ωB97M-V//ωB97X-D3(BJ) run on gaseous Mo(NtBu)2Cl⁺, cation of: bis(tert-butylimido)chloromolybdenum finished: multiplicity of the electronic ground state = 1
ωB97M-V//PBE0-D3(BJ) run on gaseous NiCl2(NH3) finished: ground-state spin multiplicity (2S+1) = 3
ωB97M-V//ωB97X-D3(BJ) run on gaseous TiF(NH3)⁻, anion of: amminefluorotitanium finished: multiplicity of the electronic ground state = 3
ωB97M-V//ωB97X-D3(BJ) run on gaseous CoH(CO)⁺, cation of: carbonylhydridocobalt (remark: a ground state's spin is unsure) finished: multiplicity of the electronic ground state = 4